Simulation summary

With DFT (LDA), we obtain for a neutral Se vacancy (next to 1 Hf and 2 Zr) in a sheet of Hf2ZrS4Se2 (27-atom cell) (remark: doubtful: the moment doesn't fit the electron count, so bands are partly filled on this k-mesh) a net spin magnetisation per cell of 1.154 μB and a largest on-site spin moment of 0.208 μB.